When a surface Ru atom (bonded to 9 Ru, and to C of the adsorbate; 1.2 Å below the adsorbate-free surface's top heavy atom) beside the adsorbed product of the step RuCp2 → Ru(C5H5)* + C5H5* on Ru(0001)-(2×2) with 0.25 ML of O in hcp sites (surface coverage 0.99 nm⁻²) is calculated with r2SCAN on r2SCAN+rVV10 geometries (remark: the product may have lower forms), the Q_Bader of Ru (ground state) is 0.13 e and the Ru Bader charge (core-hole state, incl. hole charge) is -0.19 e.